DFT results

optB88-vdW//r²SCAN+rVV10 gives tetrakis(dimethylamido)molybdenum adsorbed on a full inhibitor layer of butanethiol (bound by BuSH → C4H9S* + ½ H2; 6.1 per nm²), less one molecule per cell, on bare W(110) (1.48 nm² cell) (remark: not checked against measurements; the reference layer relaxed to a lower form) a molecular adsorption energy (negative if bound) of -0.79 eV.